According to MS-PBEl, rock-salt neptunium nitride has a volume of 13.9 Å³/atom. At the MACE-MPA-0 (machine-learned potential) level, monoclinic La2ScLuO6 (space group Pm) shows a shear modulus (Hill average) of 40.14 GPa, a Young's modulus (Hill average) of 104.1 GPa, a Poisson's ratio (Hill average) of 0.296, a longitudinal speed of sound in a polycrystal of 4.826 km/s, a transverse speed of sound in a polycrystal of 2.596 km/s and an elastic Debye temperature of 338.6 K. At the vdW-DF3-opt1 level, tetragonal Hf3Fe2Ni (space group P4/mmm) shows a density of states within about 0.4 eV of the Fermi level of 0.774 states/eV per atom. At the PET-OMat-S (machine-learned potential) level, W2MoCo3 (space group Pmm2) (-2.4% biaxial strain in the (010) plane) shows an energy relative to the unstrained cell of 10.93 meV/atom and a mean in-plane stress, positive in tension of -5.468 GPa. At the DFT (LDA) level, monoclinic PtV2SnS8 (space group P2/m) shows a density of states within about 0.4 eV of the Fermi level of 0.567 states/eV per atom, a spin polarisation near the Fermi level of 48.80 % and a largest spin moment on one atom of 1.124 μB. According to MACE-MPA-0 (machine-learned potential), trigonal SrCuO6I (space group P-31m) has a bulk modulus of 57 GPa. According to HISS+SOC, hexagonal Zr3Ti3Sn2Si (space group P-62m) has a density of states within about 0.2 eV of the Fermi level of 0.247 states/eV per atom. At the DFT-PBEsol level, orthorhombic LaCoSn4 (space group Cmcm) shows a formation energy of -0.45 eV/atom. According to DFT-HSE06, MnPtNi2 (space group P4/mmm) (at 2.5 GPa) has a theoretical band gap of 0.00 eV. At the OFR2 level, rhombohedral Y3TiCo8 (space group R3m) (at 2.5 GPa) (remark: doubtful) shows a spin polarisation near the Fermi level of -42.14 % and a largest spin moment on one atom of 1.203 μB. According to DFT-PBEsol, orthorhombic Ta3Nb2Ru3 (space group Cmmm) has a density of states within about 0.2 eV of the Fermi level of 0.698 states/eV per atom. According to TM, Ca2LaInS4 (space group Imma) (Imma order with 46% unlike pairs) (remark: doubtful: it includes the strain energy of another functional's geometry) has a formation energy of -1.79 eV/atom. According to PET-OMAD-S (machine-learned potential), hexagonal Ba5Ga5Sn (space group P-6m2) has a formation energy of -0.52 eV/atom. At the MACE-MPA-0 (machine-learned potential) level, tetragonal HfCo2P2 (space group I4/mmm) shows a bulk modulus of 209 GPa. According to MACE-MPA-0 (machine-learned potential), Cs2CdZnF6 (space group P4/mmm) (P4/mmm order with 67% unlike pairs) has an energy relative to the Fm-3m order of 5.843 meV/atom. According to SevenNet-0 (machine-learned potential), tetragonal Ba2NbO4 (space group I4/mmm) has a bulk modulus of 83 GPa. At the DFT-HSE06 level, Au8Ag3 (space group C2/m) (+3% biaxial strain in the (001) plane) shows a theoretical band gap of 0.00 eV. At the MACE-MPA-0 (machine-learned potential) level, LaInOSe2 (space group P4/nmm) shows a formation energy of -1.87 eV/atom. According to PBE0-1/3, K4Ag3AuZr2S8 (space group C2) (+1.6% uniaxial strain along [001], other dimensions held) has a theoretical band gap of 3.84 eV. At the DFT-HSE06 level, monoclinic GaIn3P3As (space group Pm) shows a theoretical smallest direct gap of 1.070 eV. At the DFT-HSE06 level, MnMoS4Cl (space group P4/nmm) (remark: doubtful: it includes the strain energy of another functional's geometry) shows a formation energy of -0.43 eV/atom. According to PET-OMat-S (machine-learned potential), cubic ScNbMnFe (space group F-43m) has a volume of 14.7 Å³/atom. At the DFT-PBEsol level, a sheet of TiSn3Se8 (+1.5% uniaxial strain in its plane, at right angles to a shortest lattice vector, other dimensions held) shows a density of states within about 0.2 eV of the Fermi level of 0.173 states/eV per atom, an energy relative to the unstrained cell of 1.633 meV/atom and a uniaxial stress, positive in tension of 0.841 N/m. At the DFT-PBEsol level, tetragonal Nb4Ag (space group I4/m) shows a density of states within about 0.2 eV of the Fermi level of 0.950 states/eV per atom, a shear modulus (Hill average) of 53.02 GPa, a Young's modulus (Hill average) of 143.7 GPa, an elastic constant C11 of 233.3 GPa, an elastic constant C12 of 120.5 GPa and an elastic constant C13 of 138.5 GPa.